First-principles data

Formula; Space group; System; Theory; Distance between Pt and its nearest neighbor N in the -3 charge state [Å]; off-center distance of the Pt dopant, charge state -3 [Å]
YAl3N4; Cm; Pt on Al's site, an ordered alloy, on the 2a site with 4 N neighbours at a mean 1.95 Å; HSE; 2.07; 0.85